crystal; space group; case; method; result
In3GaSe3S; -; sheet, +1.5% biaxial strain in its plane; r²SCAN; "mean distance to the closest neighbouring atom 2.559 Å; height difference Δz between the highest and lowest atoms 5.282 Å; distance from indium to the closest atom in its first coordination shell 2.590 Å; maximum first-shell In–neighbour separation r_max 2.779 Å"
GeSi2; I-4m2; (001) plane strained biaxially by +1%; LDA; "E_strain 1.969 meV atom⁻¹; ⟨σ_∥⟩ (tension positive) 1.548 GPa"
TiPt2Se6; P-3m1; -; LDA; density of states N(E) averaged over approximately E_F ± 0.2 eV 0.286 states/eV per atom
TiWO5; I4mm; at 8 GPa; GGA-PBE; theoretical direct band gap 0.862 eV
MgCdS2; R-3m; -1.6% uniaxial strain along [11-20]; GGA-PBE; "lowest q = 0 optical phonon frequency ν_opt (minus sign if imaginary) 105.8 cm-1; average ε_∞ 6.878; long-wavelength refractive index n_∞ averaged over polarisation directions 2.623"
Ti2Si3C3Sn2; P3m1; -; rev-vdW-DF2; magnetic moment 0.08 μB per atom
PtPb3Se2Te2; Pm; -; r²SCAN; ΔE_f -0.42 eV/atom
Ta3C2Si; P63/mmc; -; PET-OMAD-S (machine-learned potential); atomic volume 12.6 Å3/atom